Simulation summary

According to r2SCAN+rVV10, the PdTe2/1L-BiOI contact has an unrelaxed work of separation W_sep of 0.231 J m⁻², a vertical separation dz at the interface of 3.63 Å, a WF of the contact of 4.80 eV and a VL shift on addition of the two-dimensional layer of -0.110 eV.
According to r2SCAN+rVV10 with HSE06 band edges, the YOF(0001) (rhombohedral oxyfluoride type)/V(110) interface has an electron injection barrier of 2.35 eV.
At the r2SCAN+rVV10 level, Sn(100) on a HfSi(110) substrate, coincidence cell 3 shows a separation work of 1.72 J m⁻², a shortest nearest-neighbour distance across the interface of 2.72 Å and a CPD of -0.0251 eV.
According to r2SCAN+rVV10, F-43m CdSe(100) on P4/nmm BiOI(001) has a separation work of 0.213 J m⁻², a shortest nearest-neighbour distance across the interface of 3.46 Å and an interfacial dipole shift of 0.389 eV.
At the r2SCAN+rVV10 with HSE06 band edges level, Fm-3m Cs2PtCl6(111) on P-3m1 HfS2(0001) shows a band offset VBM(film) − VBM(substrate) of -0.642 eV and a band offset CBM(film) − CBM(substrate) of 0.667 eV.
At the an estimate of the branch point (r2SCAN) level, Be2Pb2AsP3 (C2, no. 5) shows a charge neutrality level above the VBM of -0.12 eV.
According to r2SCAN with HSE06 band edges, Mo on AlGaAs2(001) (remark: this method failed a lab check: a barrier's change between two contacts on one III–V crystal; this method failed a lab check: a barrier's change between two nitrides or other such compounds on Si or Ge) has an electron injection barrier of 0.975 eV and a hole injection barrier of 0.764 eV.
At the r2SCAN+rVV10 level, YAlO3(110) on a BaCO3(100) substrate shows a separation work of 1.42 J m⁻², a shortest nearest-neighbour distance across the interface of 1.94 Å and an interfacial dipole shift of 1.51 eV.
According to r2SCAN+rVV10, ilmenite-type ZnTiO3 (R-3) has a crystal density of 5.24 g cm⁻³, an energy above the convex hull of competing phases of -4 meV/atom and a cohesive energy Ec of 5.74 eV/atom. Experiment gives it a density of 5.12 g/cm³ (298 K).
According to r2SCAN+rVV10, ZnSnAs2(100) on a monoclinic Ga2O3(100) substrate, coincidence cell 2 has a separation work of 0.575 J m⁻², a shortest nearest-neighbour distance across the interface of 2.10 Å and an interfacial dipole shift of -0.364 eV.
At the r2SCAN+rVV10 level, ZrN(100) on a CaSO4(010) substrate shows a shortest nearest-neighbour distance across the interface of 2.30 Å and an interfacial dipole shift of 0.0834 eV.
According to r2SCAN+rVV10, Cmcm ZrSi2(010) on I-42m Cu2CdSnS4(001) (remark: this method failed a lab check: work of separation) has a separation work of 2.39 J m⁻².